formula & space group & theory & resistivity–mean free path product [10⁻¹⁶ Ω m²] & ρλ along the best axis [10⁻¹⁶ Ω m²] & worst-axis ρλ product [10⁻¹⁶ Ω m²] & spin polarization of the current (negative for minority spin) [%] \\
\hline
Zr4AuIn3 & P4/mmm & r2SCAN & 16.0 & 12.6 & 34.5 & 0.00 \\
Al2Co2Si & P-3m1, trigonal & r2SCAN & 9.9 & 8.6 & 14.2 & 0.00 \\
Au2CaMg4 & P4_2/mnm, tetragonal & r2SCAN & 15.9 & 12.0 & 19.1 & 0.00 \\
Au5Sr7 & C2/m, monoclinic & r2SCAN+rVV10 & 35.9 & 32.4 & 39.7 & 0.00 \\
Rh2SnSb & Pmc21 & r2SCAN+rVV10 & 29.3 & 16.5 & 54.9 & 0.00 \\
SnTeZr & P4/nmm, tetragonal & r2SCAN & 53.6 & 38.3 & 268.2 & 0.00 \\
CCr2LaSi2 & P4/mmm, tetragonal & r2SCAN & 29.0 & 26.3 & 36.3 & 0.00 \\
Sr2Zn5Si3 & P4mm & r2SCAN & 22.6 & 17.1 & 62.8 & 0.00 \\
GaNTi2 & P6_3/mmc, hexagonal & r2SCAN & 15.3 & 13.9 & 16.1 & 0.00 \\
AsNiTa & Pnma, orthorhombic & r2SCAN+rVV10 & 49.9 & 45.9 & 52.5 & 0.00 \\